DFT results

Formula; Functional; Remark; Breaking Ta-Cl bond distance at the TS [Å]; Al–Cl distance in the transition state, forming bond [Å]; Rigid-slab imaginary frequency at the first-order saddle point, given as a positive number [cm^-1]; Bader charge on the adsorbate in the transition state (net) [e]; ZPE(TS) − ZPE(reactant state) [eV]
Ta(CH3)3Cl2(ad) + Al(CH3CH(CH2)CH3)2(ad) → Ta(CH3)3Cl(ad) + Al(CH3CH(CH2)CH3)2Cl(ad) on Al3Ta(110) (Al-terminated); rev-vdW-DF2; further bonds break past the saddle; 2.79; 3.07; 25; -2.25; 0.04